pentatantalum trisilicide in #69, Al on the Si site (10-fold site), substitution level 1/12
functional: HSE06
energy of substitution: 0.60 eV

TiIrPt2 in #123, neutral Ti-on-Pt antisite defect, relative to the pure elements, supercell of 32 atoms
functional: r2SCAN-L
remark: doubtful: it includes the strain energy of another functional's geometry
formation energy E_f: -0.48 eV

Sr2Zr2Sb2OF2(100) surface in #139, t_film = 6.5 Å
functional: r2SCAN
work function Φ: 2.99 eV

SrIn2SnO6 in #146, neutral In-on-Sn antisite defect, relative to the pure elements, supercell of 40 atoms
functional: PBEsol
formation energy E_f: 2.36 eV

In2AlN3(11-20) surface in #164, t_film = 9.4 Å
functional: SG4
remark: doubtful: it includes the strain energy of another functional's geometry
surface energy σ: 1.76 J m-2

Ca4LaSe5, thin film exposing the (001) face, ~15 Å thick ({100} of the parent cubic lattice), outermost Ca replaced by Zn
functional: HSEsol+SOC
theoretical VBM–CBM gap: 0.00 eV

Mg3Pt3Al2 in #193, In on the Mg site, substitution level 1/12
functional: PET-OMat-S (machine-learned potential)
energy of substitution: 0.43 eV

V2ZnN in #194, neutral N-on-Zn antisite defect, periodic cell with 32 atoms
functional: HSE06
near-Fermi-level density of states (DOS, window half-width ≈ 0.4 eV): 0.424 states/eV per atom

HfPd3Te7Se in #156, S on the Te site (site 2 of 7), substitution level 1/21
functional: optB88-vdW
near-Fermi-level density of states (DOS, window half-width ≈ 0.4 eV): 0.439 states/eV per atom

Sr3Ca5 in Cmmm, Na substituting for Ca (site 2 of 3), 1 in 20
functional: r2SCAN
lattice parameter a: 11.50 Å
b-axis lattice constant: 11.62 Å
unit-cell edge length c: 5.727 Å
average distance from the impurity site to the 12 nearest atoms: 4.071 Å
relative variation of the volume per atom: -0.173 %

inverse Heusler Mn2CoGa in #216
functional: PBEsol+DMFT
largest screened d-shell local moment in the paramagnetic phase: 2.589 Bohr magnetons
largest instantaneous d-shell magnetic moment: 2.985 Bohr magnetons

Co2Ag2Cu3 in #8, Pb on the Ag site (next to 4 Ag, 5 Co and 3 Cu), substitution level 1/10
functional: PET-OMat-S (machine-learned potential)
energy of substitution: 0.50 eV

InAlPSb in P21/m, neutral P-on-Sb antisite, 32-atom cell, from the pure elements
functional: LDA
remark: doubtful: it includes the strain energy of another functional's geometry
formation energy E_f: 0.04 eV

Ta2Cr(001) surface in #139, t_film = 9.7 Å
functional: MACE-MPA-0 (machine-learned potential)
surface energy σ: 2.60 J m-2

Ti5Ge3 in #69, neutral Ge vacancy (9-fold site), titanium-rich, 32 atoms/cell
functional: r2SCAN
formation energy E_f: 1.18 eV

ZrNi2Si2 in #139, Fe on the Ni site, substitution level 1/10
functional: MACE-MPA-0 (machine-learned potential)
energy of substitution: 0.42 eV